Crystal  Space group  Theory  Result
orthorhombic BaYFe2O5  Pmma, #51  r²SCAN+U  average electron effective mass 1.20 m_0
triclinic AgMg(SO4)2  P-1, #2  r2SCAN  average Bader charge of Ag 1.10 e; average Bader charge of Mg 1.80 e; average Bader charge of S 4.10 e; average Bader charge of O -1.39 e
rhombohedral Sr3Lu(BO3)3  R-3, #148  r2SCAN  distance between the nearest boron and oxygen atoms 1.36 Å; distance between the nearest lutetium and oxygen atoms 2.18 Å; distance between the nearest strontium and oxygen atoms 2.48 Å
tetragonal SrFeSi4O10  P4/ncc, #130  HSE06  computed lowest direct bandgap 4.47 eV
tetragonal Y3Pd2Al  P4/mmm, #123  r2SCAN  formation enthalpy -0.73 eV/atom
tetragonal Fr2TaAt6  I4/mmm, #139  r²SCAN+rVV10  net magnetic moment μ 0.00 μB per atom
tetragonal HfNi2Sn2  P4/nmm, #129  r2SCAN  mean atomic volume 18.0 Å³/atom
monoclinic Y5Mg  C2/m, #12  r2SCAN  plasma frequency 1.92 eV; root mean square (RMS) electron velocity on the Fermi surface 1.76 ×10⁵ m/s; ρλ 25.6 ×10⁻¹⁶ Ω m²; lowest plasma frequency ωp 1.54 eV; maximum plasma frequency 2.20 eV; ρ × λ (best axis) 19.3 ×10⁻¹⁶ Ω m²
rhombohedral Zr4C2Bi  R-3m, #166  r2SCAN  average volume of zirconium atoms by Bader partitioning 16.7 Å3; average volume of carbon atoms by Bader partitioning 15.3 Å3; average volume of bismuth atoms by Bader partitioning 30.5 Å3
monoclinic FeIF3  P2_1/c, #14  r²SCAN+U  mean Fe spin magnetic moment including the spin polarization it induces 5 μ_B
PdPt2Te4  C2/m  r2SCAN  bulk modulus B 74 GPa
hexagonal Ba3MgPt2O9  P6_3/mmc, #194  r2SCAN  average volume of barium atoms by Bader partitioning 22.1 Å3; average volume of magnesium atoms by Bader partitioning 4.5 Å3; average volume of platinum atoms by Bader partitioning 11.5 Å3; average volume of oxygen atoms by Bader partitioning 12.7 Å3